* Se4Tl2W (Pnma): r2SCAN+rVV10 net magnetic moment μ 0.00 μ_B/atom
* FeMnNbO6 (Pna21): r2SCAN+U net magnetic moment μ 0.22 μ_B/atom
* Ag2S4SiTl2 (C2/c): r2SCAN+rVV10 net magnetic moment μ 0.00 μ_B/atom
* Cs3F6Rh (Fm-3m): r2SCAN net magnetic moment μ 0.00 μ_B/atom
* Pt2Sn3Te3 (R-3): r2SCAN net magnetic moment μ 0.00 μ_B/atom
* Br9Cs3Sc2 (P-3m1): PBE net magnetic moment μ 0.00 μ_B/atom
* BNbRu (Pmma): r2SCAN net magnetic moment μ 0.00 μ_B/atom
* BaCe3N (Pm-3m): PBE net magnetic moment μ 0.00 μ_B/atom